{"compound": "a-InGaZnO (In:Ga:Zn = 3:2:1)", "system": "O atom (bonded to 2 In, 1 Ga and 1 Zn; to 1 In, 1 Ga and 1 Zn without the defect; 3.35 Å from the defect) at an O vacancy holding one H (charge -1; as H on metal; the missing O was bonded to 2 In, 1 Ga and 1 Zn; nearest metals Ga at 2.1 Å, In at 2.1 Å, Zn at 2.4 Å, In at 2.5 Å and In at 3.6 Å)", "method": "DFT (r2SCAN)", "remark": "such values missed their lab check; a learned potential made the glass; metals trap two of the electrons, and in HSE06 such forms are almost never as stable as charge +1; includes a lasting rearrangement of the glass", "¹⁷O NMR quadrupolar coupling parameter C_Q [MHz]": 3.36, "quadrupolar asymmetry parameter ηQ": 0.17}
{"compound": "p(2×2) asymmetric-dimer reconstruction of clean Ge(100)", "system": "surface Ge atom (bonded to 3 Ge, and to O of the adsorbate; 0.5 Å below the adsorbate-free surface's top heavy atom) beside intact adsorbed MoO2Cl2, adsorption density 0.78 nm⁻²", "method": "PBEsol ΔSCF on r2SCAN+rVV10 geometries", "remark": "its lab check passed, but had no case like this; a 3p hole stands in for the 3d one", "Ge 3d5/2 XPS binding energy referred to the vacuum level of the surface before adsorption and calibrated to a single measured peak [eV]": 34.17, "germanium 3d5/2 core-electron binding energy shift (ΔCEBE) from the same level in the substrate [eV]": 0.35}
{"compound": "pristine Cu₂O(111)", "system": "surface O atom (bonded to H and 3 Cu; 0.1 Å below the adsorbate-free surface's top heavy atom) beside reacted HCl (split into Cl (on Cu) and H (on O)), adsorption density 0.81 nm⁻²", "method": "r2SCAN on r2SCAN+rVV10 geometries", "remark": "another termination may be more stable; the surface is metastable, as it has a lower form; includes a rearrangement of the slab; other products may be lower", "Bader effective charge of oxygen in the ground state [e]": -1.23, "q_Bader(O) with the core hole (hole charge included) [e]": -0.85}
{"compound": "Zr₂Ni₂In", "space_group": "P4/mbm, no. 127", "system": "structure optimized with r2SCAN", "method": "r2SCAN + spin-orbit coupling", "⟨vF⟩ [×10⁵ m/s]": 4.04}
{"compound": "Ag diffusion along the Σ5 (210)[001] symmetric tilt grain boundary in fcc Cu", "method": "DFT (r2SCAN)", "remark": "this method missed its lab check", "energy barrier for migration along [001] of the pair formed by Ag on a Cu site and a Cu vacancy [eV]": 1.11, "energy barrier for migration along [12̄0] of the pair formed by Ag on a Cu site and a Cu vacancy [eV]": 1.11, "Em of the Ag interstitial/interstitialcy along [001] [eV]": 1.35, "Em of the Ag interstitial/interstitialcy along [12̄0] [eV]": 1.42}
{"compound": "P2 adspecies on the Si termination of Mo₃Si(110)", "method": "r2SCAN+rVV10//rev-vdW-DF2", "remark": "the same calculation in rev-vdW-DF2 missed its lab check; a bond is so stretched that an adsorbate may be little more than its pieces", "formation energy w.r.t. PH₃(g) + H₂(g) [eV]": -2.29}
{"compound": "missing O atom near the interface of amorphous SiO₂ with amorphous InGaZnO₄", "system": "distance from interface 1 into the amorphous InGaZnO₄: 3.3 Å", "method": "TASK", "remark": "one site in one model; the glass itself may hold the carrier; includes a wider rearrangement of the stack; a lower structure may be missing; the same calculation in HSE06 missed its lab check", "ε(+2/0) − E_VBM, a-InGaZnO₄ [eV]": 2.14}
{"compound": "TaSiAs", "space_group": "P4/nmm", "system": "r2SCAN structure", "method": "HSE06 + Boltzmann transport with a constant relaxation time", "remark": "the same calculation in r2SCAN missed its lab check on Hall coefficients for a constant mean free path; the mean Hall coefficient's sign depends on the scattering that is assumed", "ordinary low-field Hall coefficient RH for B ∥ a at 295 K (negative for electrons) [×10⁻¹⁰ m³/C]": -3.49, "low-field ordinary Hall coefficient RH at 295 K for B ∥ c [×10⁻¹⁰ m³/C]": -4.38, "ordinary RH at 295 K (low-field limit, directional average, negative if electron-like) [×10⁻¹⁰ m³/C]": -3.79}
{"compound": "a-InZnO (In:Zn = 1:3)", "system": "Zn atom (bonded to 4 O; 2.30 Å from the defect) at an O vacancy (charge 0; the missing O was bonded to 1 In and 3 Zn; nearest metals In at 1.7 Å, Zn at 1.8 Å, Zn at 1.9 Å, Zn at 2.3 Å and Zn at 3.4 Å)", "method": "DFT (r2SCAN)", "remark": "such values missed their lab check; a learned potential made the glass", "C_Q(⁶⁷Zn) [MHz]": 25.7, "quadrupolar asymmetry parameter ηQ": 0.10}
{"compound": "clean Si(001)-(2×1) surface", "system": "band of the antisymmetric Si-H stretch of SiH3 bonded to Si (2 modes per cell) at the reacting site after the step SiH4(g) → SiH3* + H* (at the two atoms of one dimer (bare Si and bare Si)), lateral cell size 2.4 nm²", "method": "r2SCAN+rVV10", "remark": "not checked against measurements; this method's intensities are noisy on Si and Ge, and weak ones by twofold or more; the product may have lower forms", "IR intensity per cell with the field normal to the surface [km/mol]": 15}
{"compound": "amorphous In-Ga-Zn oxide (In:Ga:Zn = 1:3:2)", "system": "O atom (bonded to 1 Ga and 3 Zn at 1.87 to 1.98 Å), defect-free, quenched sample 1", "method": "LAK on r2SCAN geometries", "remark": "such values missed their lab check; a learned potential made the glass", "¹⁷O NMR quadrupolar coupling parameter C_Q [MHz]": 2.05}
{"compound": "amorphous SiO₂ with a methylated surface, used as a model of SiOCH, having 2.8 Si-CH₃ and 1.4 OH per square nanometer", "system": "reaction [C2H3O2]* + RuCp2 → C5H5* + [C2H3O2]Ru(C5H5) (RuCp2 = bis(cyclopentadienyl)ruthenium) at a full inhibitor layer of acetic acid (bound by AcOH + OH* → C2H3O2* + H2O; 0.7 per nm²), lateral cell area: 1.45 nm²", "method": "rev-vdW-DF2//r2SCAN+rVV10", "remark": "not checked against measurements; a higher saddle may lie on the way; from a constrained structure, not a true saddle; one patch of a glass that a learned potential made; the slab may have a lower form", "ETS − E(separated reactants) [eV]": 3.00, "surface reaction barrier starting from the adsorbed state [eV]": 3.50}
{"compound": "C11b WSi2(110) / about 10 Å of melt-quenched TaN / C11b WSi2(110) junction", "system": "lowest-E of 3 small models, layers in order from the bottom up, parallel close-packed rows", "method": "DFT (r2SCAN)", "remark": "this method missed its lab check; a learned potential made the glass", "rigid-separation work at the weakest cleavage plane [J m-2]": 3.99, "relaxed work of separation at the weakest unrelaxed cut [J m-2]": 3.24, "rigid work of separation (between the lower WSi2 and the TaN) [J/m²]": 4.50, "rigid work of separation (between the TaN and the upper WSi2) [J/m²]": 3.99}
{"compound": "Ir", "space_group": "Fm3̄m, no. 225", "system": "P randomly substituted for Ir, 2.9 defects per 100 lattice sites", "method": "DFT-PBEsol", "typical dNN(P–P) [Å]": 4.56, "typical nearest-neighbor distance from P to Ir [Å]": 2.42, "typical dNN(Ir–Ir) [Å]": 2.69}
{"compound": "rhombohedral YOF", "system": "point defect Nᵢ", "method": "DFT (r2SCAN)", "remark": "the guest may have taken a host atom's site", "minimum N–Y interatomic distance in charge state -3 [Å]": 2.18}
{"compound": "C15 ZrW₂", "system": "structure optimized with r2SCAN", "method": "LAK", "⟨vF⟩ [×10⁵ m/s]": 6.94}
{"compound": "reaction SiCl2* → SiCl* + Cl* on Ni/Si-terminated NiSi(111) precovered with 3.5 Cl per nm²", "system": "simulation cell of 1.16 nm² in the surface plane", "method": "harmonic transition-state theory on optB88-vdW//rev-vdW-DF2", "remark": "the same calculation in rev-vdW-DF2 missed its lab check on clean surfaces' barriers; the saddle has no imaginary mode on a rigid slab; the surface itself rearranges; the layer rearranges into a higher form than its reference, and a lower one may exist", "log10 of the forward rate constant in s⁻¹ at 200 °C": 7.8, "log10 of the forward rate constant in s⁻¹ at 300 °C": 8.6, "log10 of the forward rate constant in s⁻¹ at 400 °C": 9.1, "log10 of the site-normalized backward rate constant in s⁻¹ at unit coverages, 300 °C": 3.5}
{"compound": "hydrogenated amorphous silicon carbonitride (SiCN:H) with 39% H (modelled as Si36N22C28H54)", "system": "reaction Si-CH3 + H2O → Si-OH + CH4 of one molecule with one Si-CH3 bond, at one 1.87 Å bond picked for a low transition state, with the attacked Si bonded to 2 N and 2 C, and the leaving C to 3 H and 1 Si at angles of 109°, 110° and 114° to the bond", "method": "transition-state theory on r2SCAN+rVV10", "remark": "not checked against measurements; the glass is a bond-switching model; no tunnelling or back reaction", "log10 of the frequency factor in s⁻¹ at 25 °C, zero-point term included": 13.7, "base-10 logarithm of the unimolecular rate constant in s⁻¹ for reaction of the pre-reactive complex at 400 °C": -1.7, "lg r at 400 °C (reaction frequency r per bond in s⁻¹, gas uptake equilibrated at 1 bar)": -4.6, "log10 of the frequency factor in s⁻¹ at 400 °C, zero-point term included": 12.7, "base-10 logarithm of the unimolecular rate constant in s⁻¹ for reaction of the pre-reactive complex at 900 °C": 4.1, "lg r at 900 °C (reaction frequency r per bond in s⁻¹, gas uptake equilibrated at 1 bar)": -0.2}
{"compound": "NO adsorbed on Si-terminated C54-TiSi2(111)", "method": "rev-vdW-DF2", "remark": "this method missed its lab check", "chemisorption or physisorption energy (negative if bound) [eV]": -2.67, "E_f [NH₃(g)/H₂O(g)/H₂(g) reference] [eV]": 1.55}
{"compound": "Ge-O bond cleavage in GeH₃-OH by HCl in aqueous solution", "system": "1 mol dm⁻³ preassociated etchant, 3 further water molecules treated explicitly, direct adduct-free route, not the lowest-lying one located", "method": "ωB97M-V/C-PCM//B3LYP-D4", "remark": "this method missed its lab check", "Gibbs free energy barrier at 25 °C (largest rise from the reactants or any preceding minimum) [kJ mol⁻¹]": 33.3}
{"compound": "gas-phase reaction CH2CHCHCH2 → CH2CHCCH2 + H", "method": "RPBE//PBE0-D3(BJ)", "298 K enthalpy of reaction [kJ mol⁻¹]": 381.7}
{"compound": "fluorinated monoclinic ZrO₂(1̄11) surface at a F coverage of 18.0 nm⁻²", "system": "reaction Zr* + F* + HCOOH(g) → Zr(HCOO)* + HF(g) at a top Zr atom (originally bonded to already come out onto the surface, 6.4 Å from its site, and has 6 F), on a reconstructed surface, cell area 1.33 nm²", "method": "rev-vdW-DF2//r2SCAN+rVV10", "remark": "not checked against measurements; includes a rearrangement of the surface; the surface has many rebuilt forms, and lower ones may exist; the surface is metastable, as it has a lower form", "reaction energy for uptake of the ligand [eV]": -0.08}
{"compound": "bulk ZnO", "space_group": "P63mc", "system": "etch reaction ZnO(s) + 2 CF3COOH(g) → Zn(CF3COO)2(g) + H2O(g)", "method": "RPBE//r2SCAN+rVV10", "remark": "only r2SCAN+rVV10 has a lab check's verdict", "overall reaction energy per atom removed [eV]": 0.22}
{"compound": "the gas-phase dissociation CoHF2 → CoF2 + H", "method": "PBE0-D3(BJ)//ωB97X-D3(BJ)", "remark": "not checked against measurements", "bond dissociation energy at 0 K [eV]": 1.17}